Simulation summary

Within LAK, TiVInC (space group P63mc) is found to have a D(E) averaged from about 0.2 eV below to about 0.2 eV above EF of 0.640 states/eV per atom.
MgLa2Al (space group Fm-3m) was studied in r2SCAN, where its D(E) averaged from about 0.2 eV below to about 0.2 eV above EF equals 0.762 states/eV per atom, its mean Fermi velocity ⟨vF⟩ equals 2.655 10⁵ m/s, its orientationally averaged unscreened plasma frequency equals 2.298 eV and its mean ρ0 × λ over crystal directions equals 29.07 10⁻¹⁶ Ω m².
Within HSE06, Rh2YGeAs (space group I4mm) is found to have a D(E) averaged from about 0.2 eV below to about 0.2 eV above EF of 0.362 states/eV per atom, a modulus of rigidity (Hill average) of 73.39 GPa, a Young's modulus E in the Hill approximation of 189.9 GPa, an elastic tensor component C11 of 241.0 GPa, an elastic tensor component C12 of 100.8 GPa and an elastic tensor component C13 of 112.9 GPa.
orthorhombic NiGe (space group Pnma) (+2% uniaxial strain along [001]) was studied in HSE06, where its D(E) averaged from about 0.2 eV below to about 0.2 eV above EF equals 0.216 states/eV per atom, its E_strain equals 1.999 meV per atom and its σ (uniaxial, tension positive) equals 2.741 GPa.
Sc2TiAuC (space group P4/mmm) (at 4 GPa) was studied in r2SCAN, where its D(E) averaged from about 0.2 eV below to about 0.2 eV above EF equals 0.697 states/eV per atom.
Within optB86b-vdW, SnVSSe3 (space group Cm) (on the lattice of ZrSnSSe3) is found to have a D(E) averaged from about 0.2 eV below to about 0.2 eV above EF of 0.517 states/eV per atom, a degree of spin polarisation around EF of 87.63 % and a highest spin moment of any atom of 1.300 Bohr magnetons.
Within HSE06, Au2CuSb2Sn (space group R3m) is found to have a D(E) averaged from about 0.2 eV below to about 0.2 eV above EF of 0.261 states/eV per atom.
TlNi6Ta (space group P4/mmm) was studied in PBEsol, where its D(E) averaged from about 0.2 eV below to about 0.2 eV above EF equals 0.196 states/eV per atom, its modulus of rigidity (Hill average) equals 94.18 GPa, its Young's modulus E in the Hill approximation equals 244.5 GPa, its elastic tensor component C11 equals 300.6 GPa, its elastic tensor component C12 equals 159.1 GPa and its elastic tensor component C13 equals 153.4 GPa.
Within HSE06, YAl2 (space group P6/mmm) (+2% biaxial strain in the (0001) plane) is found to have a D(E) averaged from about 0.2 eV below to about 0.2 eV above EF of 0.337 states/eV per atom, a mean Fermi velocity ⟨vF⟩ of 6.945 10⁵ m/s and a direction-averaged in-plane stress σip (positive for tension) of 3.695 GPa.
Within SCAN, Hf2SiAs3 (space group P-4m2) is found to have a D(E) averaged from about 0.2 eV below to about 0.2 eV above EF of 0.279 states/eV per atom.
Within OFR2, Zn2RuZr (space group P4/mmm) (on the lattice of ZrRuAu2) is found to have a D(E) averaged from about 0.2 eV below to about 0.2 eV above EF of 0.697 states/eV per atom.
Within r2SCAN, Sr2Bi3 (space group Immm) is found to have a D(E) averaged from about 0.2 eV below to about 0.2 eV above EF of 0.431 states/eV per atom, a modulus of rigidity (Hill average) of 18.39 GPa, a Young's modulus E in the Hill approximation of 47.43 GPa, a Poisson's ratio νH in the Hill approximation of 0.289, an isotropic aggregate VP of 2.885 km s⁻¹ and an aggregate shear-wave velocity VS of 1.570 km s⁻¹.
Pd2P (space group Fm-3m) (on the lattice of Cu2P) was studied in OFR2, where its D(E) averaged from about 0.2 eV below to about 0.2 eV above EF equals 0.598 states/eV per atom and its mean Fermi velocity ⟨vF⟩ equals 6.322 10⁵ m/s.
Fe3PdN (space group Pm-3m) was studied in SCAN, where its D(E) averaged from about 0.2 eV below to about 0.2 eV above EF equals 0.642 states/eV per atom, its degree of spin polarisation around EF equals -79.49 % and its highest spin moment of any atom equals 2.872 Bohr magnetons.
FeV2NbTi2 (space group C2/m) (-4.5% biaxial strain in the (100) plane) was studied in LDA, where its D(E) averaged from about 0.2 eV below to about 0.2 eV above EF equals 0.918 states/eV per atom.
FeNiCo (space group Imm2) was studied in HSE06, where its D(E) averaged from about 0.2 eV below to about 0.2 eV above EF equals 0.389 states/eV per atom, its degree of spin polarisation around EF equals -44.62 % and its highest spin moment of any atom equals 3.315 Bohr magnetons.
Within TM, NiCo3Rh2 (space group C2/m) (-1% uniaxial strain along [001]) is found to have a D(E) averaged from about 0.2 eV below to about 0.2 eV above EF of 1.141 states/eV per atom, a degree of spin polarisation around EF of -39.35 % and a highest spin moment of any atom of 1.914 Bohr magnetons.
Within WC, Cu3AsS4 (space group P-43m) (+2% uniaxial strain along [110]) is found to have a D(E) averaged from about 0.2 eV below to about 0.2 eV above EF of 0.360 states/eV per atom.
ZnSi (space group R-3m) was studied in WC, where its D(E) averaged from about 0.2 eV below to about 0.2 eV above EF equals 0.372 states/eV per atom.
CaIr2SiPb (space group I4mm) (on the lattice of CaIr2SiGe) was studied in vdW-DF-cx, where its D(E) averaged from about 0.2 eV below to about 0.2 eV above EF equals 0.270 states/eV per atom.
Ni2YSi2 (space group I4/mmm) (+1% biaxial strain in the (110) plane) was studied in PBEsol, where its D(E) averaged from about 0.2 eV below to about 0.2 eV above EF equals 0.642 states/eV per atom, its E_strain equals 2.330 meV per atom and its direction-averaged in-plane stress σip (positive for tension) equals 2.396 GPa.
B19 PtV was studied in LDA, where its D(E) averaged from about 0.2 eV below to about 0.2 eV above EF equals 0.926 states/eV per atom and its mean Fermi velocity ⟨vF⟩ equals 3.412 10⁵ m/s.
Within TPSS, AlCu2Mn (space group Fm-3m) (on the lattice of MnNi2Al) is found to have a D(E) averaged from about 0.2 eV below to about 0.2 eV above EF of 0.325 states/eV per atom, a mean Fermi velocity ⟨vF⟩ of 7.512 10⁵ m/s, a degree of spin polarisation around EF of -1.06 % and a highest spin moment of any atom of 3.302 Bohr magnetons. Experimentally, unstrained AlCu2Mn (Heusler, Fm-3m) has an ordered moment of 4 μB (for Mn).
Within vdW-DF3-opt1, CuRu4Ti3 (space group Pmmm) is found to have a D(E) averaged from about 0.2 eV below to about 0.2 eV above EF of 0.676 states/eV per atom.